L21 AlCo2Fe
functional: DFT (r2SCAN)
lowest formation energy of an AB + BA antisite defect pair: 0.34 eV

cubic MgTa2N4 (magnesium tantalum nitride) (space group Fd-3m)
functional: hybrid DFT (HSE06)
calculated direct band gap: 1.27 eV

trigonal ClF2Gd2O3Y (space group P-3m1)
functional: r2SCAN+rVV10
largest atom-resolved magnetic moment: 6.86 Bohr magnetons
magnetization: 0.00 T
energy of the lowest non-ferromagnetic order relative to the ferromagnetic state: -3 meV per magnetic atom

orthorhombic La2PbSb2Te3 (space group Cmcm), (0 1 0) surface plane
functional: r2SCAN+rVV10
surface energy: 0.26 J/m2